Simulation summary

r2SCAN+rVV10 gives rhombohedral NiUF6 (R-3) a K_0 of 32 GPa.

r2SCAN+rVV10 gives tetragonal Rb3Ca2Br6F (I4/mmm) a K_0 of 21 GPa.